DFT results

| crystal | space group | functional | remark | energy of mixing from Ti and Nb in the P6/mmm structure [meV/atom] |
|---|---|---|---|---|
| TiNb2 | P63/mmc, No. 194 | r2SCAN | doubtful: the cell and its end members may not have kept one structure | 3.981 |
| Ti5Nb | P6/mmm, No. 191 | PET-OMat-S (machine-learned potential) | doubtful: the cell and its end members may not have kept one structure | 10.68 |